| crystal | symmetry | method | result |
|---|---|---|---|
| Mg14CoCrO16 | P4/mmm | r²SCAN+U | mean atoms-in-molecules (AIM) basin volume for Mg 4.5 Å^3; mean atoms-in-molecules (AIM) basin volume for Co 9.8 Å^3; mean atoms-in-molecules (AIM) basin volume for Cr 8.3 Å^3; mean atoms-in-molecules (AIM) basin volume for O 13.7 Å^3 |
| Ir2RuV3 | No. 123 | DFT (r2SCAN) | mean atoms-in-molecules (AIM) basin volume for V 9.2 Å^3; mean atoms-in-molecules (AIM) basin volume for Ru 17.0 Å^3; mean atoms-in-molecules (AIM) basin volume for Ir 18.6 Å^3 |
| ordered CaGa3.5Al0.5 | No. 115 | DFT (r2SCAN) | mean atoms-in-molecules (AIM) basin volume for Ca 14.8 Å^3; mean atoms-in-molecules (AIM) basin volume for Ga 22.1 Å^3; mean atoms-in-molecules (AIM) basin volume for Al 13.5 Å^3 |
| Cu3Ni3S8 | R-3m | DFT (r2SCAN) | mean atoms-in-molecules (AIM) basin volume for Cu 12.1 Å^3; mean atoms-in-molecules (AIM) basin volume for Ni 9.3 Å^3; mean atoms-in-molecules (AIM) basin volume for S 19.5 Å^3 |
| F19O3Pb3V4 | No. 9 | r²SCAN+U | mean atoms-in-molecules (AIM) basin volume for Pb 20.1 Å^3; mean atoms-in-molecules (AIM) basin volume for V 6.5 Å^3; mean atoms-in-molecules (AIM) basin volume for O 16.8 Å^3; mean atoms-in-molecules (AIM) basin volume for F 13.8 Å^3 |
| Bi2Cu2O4Se2Y | No. 139 | DFT (r2SCAN) | mean atoms-in-molecules (AIM) basin volume for Y 12.0 Å^3; mean atoms-in-molecules (AIM) basin volume for Bi 20.4 Å^3; mean atoms-in-molecules (AIM) basin volume for Cu 12.9 Å^3; mean atoms-in-molecules (AIM) basin volume for O 13.4 Å^3; mean atoms-in-molecules (AIM) basin volume for Se 26.7 Å^3 |
| BiKMn | No. 129 | r²SCAN+rVV10 | mean atoms-in-molecules (AIM) basin volume for K 23.7 Å^3; mean atoms-in-molecules (AIM) basin volume for Mn 18.1 Å^3; mean atoms-in-molecules (AIM) basin volume for Bi 50.0 Å^3 |
| BaGaInMg2 | No. 107 | DFT (r2SCAN) | mean atoms-in-molecules (AIM) basin volume for Ba 29.7 Å^3; mean atoms-in-molecules (AIM) basin volume for Mg 10.2 Å^3; mean atoms-in-molecules (AIM) basin volume for In 46.5 Å^3; mean atoms-in-molecules (AIM) basin volume for Ga 42.5 Å^3 |
| Rh6Sb4Y | No. 187 | DFT (r2SCAN) | mean atoms-in-molecules (AIM) basin volume for Y 15.8 Å^3; mean atoms-in-molecules (AIM) basin volume for Rh 18.0 Å^3; mean atoms-in-molecules (AIM) basin volume for Sb 18.7 Å^3 |
| AuCa2Ni2 | No. 71 | DFT (r2SCAN) | mean atoms-in-molecules (AIM) basin volume for Ca 13.9 Å^3; mean atoms-in-molecules (AIM) basin volume for Ni 19.8 Å^3; mean atoms-in-molecules (AIM) basin volume for Au 28.7 Å^3 |
| Pd2Cu3Ga8 | Cmmm | DFT (r2SCAN) | mean atoms-in-molecules (AIM) basin volume for Pd 19.8 Å^3; mean atoms-in-molecules (AIM) basin volume for Cu 13.6 Å^3; mean atoms-in-molecules (AIM) basin volume for Ga 15.5 Å^3 |
| Cu3RhSn4Sr2 | No. 115 | DFT (r2SCAN) | mean atoms-in-molecules (AIM) basin volume for Sr 19.4 Å^3; mean atoms-in-molecules (AIM) basin volume for Rh 23.5 Å^3; mean atoms-in-molecules (AIM) basin volume for Cu 18.4 Å^3; mean atoms-in-molecules (AIM) basin volume for Sn 26.2 Å^3 |
| As4Cu3MgSr2 | No. 115 | DFT (r2SCAN) | mean atoms-in-molecules (AIM) basin volume for Sr 18.5 Å^3; mean atoms-in-molecules (AIM) basin volume for Mg 6.3 Å^3; mean atoms-in-molecules (AIM) basin volume for Cu 15.3 Å^3; mean atoms-in-molecules (AIM) basin volume for As 26.9 Å^3 |
| IScSe | No. 59 | r²SCAN+rVV10 | mean atoms-in-molecules (AIM) basin volume for Sc 10.8 Å^3; mean atoms-in-molecules (AIM) basin volume for Se 33.7 Å^3; mean atoms-in-molecules (AIM) basin volume for I 47.8 Å^3 |
| Na4Pu3Se8U | No. 166 | r²SCAN+rVV10 | mean atoms-in-molecules (AIM) basin volume for Na 9.6 Å^3; mean atoms-in-molecules (AIM) basin volume for U 22.0 Å^3; mean atoms-in-molecules (AIM) basin volume for Pu 21.6 Å^3; mean atoms-in-molecules (AIM) basin volume for Se 37.2 Å^3 |
| BaCa2Sr10 | No. 69 | DFT (r2SCAN) | mean atoms-in-molecules (AIM) basin volume for Ba 50.1 Å^3; mean atoms-in-molecules (AIM) basin volume for Sr 54.0 Å^3; mean atoms-in-molecules (AIM) basin volume for Ca 70.5 Å^3 |
| CuNiO4Pt | No. 74 | r²SCAN+U | mean atoms-in-molecules (AIM) basin volume for Cu 11.7 Å^3; mean atoms-in-molecules (AIM) basin volume for Ni 8.5 Å^3; mean atoms-in-molecules (AIM) basin volume for Pt 12.2 Å^3; mean atoms-in-molecules (AIM) basin volume for O 11.1 Å^3 |
| MnRhIr6 | P4/mmm | DFT (r2SCAN) | mean atoms-in-molecules (AIM) basin volume for Mn 9.0 Å^3; mean atoms-in-molecules (AIM) basin volume for Rh 12.6 Å^3; mean atoms-in-molecules (AIM) basin volume for Ir 15.1 Å^3 |
| CuLa2Rh | No. 11 | DFT (r2SCAN) | mean atoms-in-molecules (AIM) basin volume for La 23.9 Å^3; mean atoms-in-molecules (AIM) basin volume for Rh 27.4 Å^3; mean atoms-in-molecules (AIM) basin volume for Cu 22.1 Å^3 |
| ScRh3In2 | P-3m1 | DFT (r2SCAN) | mean atoms-in-molecules (AIM) basin volume for Sc 9.9 Å^3; mean atoms-in-molecules (AIM) basin volume for Rh 19.2 Å^3; mean atoms-in-molecules (AIM) basin volume for In 15.5 Å^3 |
| AuSn3Sr2Zn4 | No. 115 | DFT (r2SCAN) | mean atoms-in-molecules (AIM) basin volume for Sr 20.0 Å^3; mean atoms-in-molecules (AIM) basin volume for Au 27.8 Å^3; mean atoms-in-molecules (AIM) basin volume for Zn 18.5 Å^3; mean atoms-in-molecules (AIM) basin volume for Sn 29.8 Å^3 |
| BaH2S8 | No. 2 | r²SCAN+rVV10 | mean atoms-in-molecules (AIM) basin volume for Ba 28.6 Å^3; mean atoms-in-molecules (AIM) basin volume for H 6.4 Å^3; mean atoms-in-molecules (AIM) basin volume for S 26.3 Å^3 |
| C17H16N2O4S | No. 2 | r²SCAN+rVV10 | mean atoms-in-molecules (AIM) basin volume for C 9.0 Å^3; mean atoms-in-molecules (AIM) basin volume for H 6.2 Å^3; mean atoms-in-molecules (AIM) basin volume for O 15.9 Å^3; mean atoms-in-molecules (AIM) basin volume for N 14.0 Å^3; mean atoms-in-molecules (AIM) basin volume for S 23.1 Å^3 |
| La2RhPt3As4 | P-4m2 | DFT (r2SCAN) | mean atoms-in-molecules (AIM) basin volume for La 21.1 Å^3; mean atoms-in-molecules (AIM) basin volume for Rh 18.8 Å^3; mean atoms-in-molecules (AIM) basin volume for Pt 21.4 Å^3; mean atoms-in-molecules (AIM) basin volume for As 17.5 Å^3 |
| CoNiSi | No. 62 | DFT (r2SCAN) | mean atoms-in-molecules (AIM) basin volume for Co 10.5 Å^3; mean atoms-in-molecules (AIM) basin volume for Ni 11.0 Å^3; mean atoms-in-molecules (AIM) basin volume for Si 10.4 Å^3 |
| Cs2O6PdPo | No. 164 | DFT (r2SCAN) | mean atoms-in-molecules (AIM) basin volume for Cs 36.3 Å^3; mean atoms-in-molecules (AIM) basin volume for Pd 11.4 Å^3; mean atoms-in-molecules (AIM) basin volume for Po 13.5 Å^3; mean atoms-in-molecules (AIM) basin volume for O 17.0 Å^3 |
| Pd5Si3Sr2 | No. 72 | DFT (r2SCAN) | mean atoms-in-molecules (AIM) basin volume for Sr 17.5 Å^3; mean atoms-in-molecules (AIM) basin volume for Pd 21.8 Å^3; mean atoms-in-molecules (AIM) basin volume for Si 15.4 Å^3 |
| CaZnSn | Pnma | DFT (r2SCAN) | mean atoms-in-molecules (AIM) basin volume for Ca 15.0 Å^3; mean atoms-in-molecules (AIM) basin volume for Zn 20.5 Å^3; mean atoms-in-molecules (AIM) basin volume for Sn 35.8 Å^3 |
| Ba2N4ReTl | No. 11 | DFT (r2SCAN) | mean atoms-in-molecules (AIM) basin volume for Tl 28.0 Å^3; mean atoms-in-molecules (AIM) basin volume for Ba 25.5 Å^3; mean atoms-in-molecules (AIM) basin volume for Re 13.0 Å^3; mean atoms-in-molecules (AIM) basin volume for N 17.2 Å^3 |
| Au2NPtSr8 | No. 10 | DFT (r2SCAN) | mean atoms-in-molecules (AIM) basin volume for Sr 29.4 Å^3; mean atoms-in-molecules (AIM) basin volume for Pt 58.6 Å^3; mean atoms-in-molecules (AIM) basin volume for Au 58.5 Å^3; mean atoms-in-molecules (AIM) basin volume for N 24.9 Å^3 |
| Au2InPd5 | No. 139 | DFT (r2SCAN) | mean atoms-in-molecules (AIM) basin volume for Pd 15.8 Å^3; mean atoms-in-molecules (AIM) basin volume for Au 17.4 Å^3; mean atoms-in-molecules (AIM) basin volume for In 14.4 Å^3 |
| BaCsNbSe4 | No. 11 | r²SCAN+rVV10 | mean atoms-in-molecules (AIM) basin volume for Cs 39.5 Å^3; mean atoms-in-molecules (AIM) basin volume for Ba 28.0 Å^3; mean atoms-in-molecules (AIM) basin volume for Nb 15.5 Å^3; mean atoms-in-molecules (AIM) basin volume for Se 40.2 Å^3 |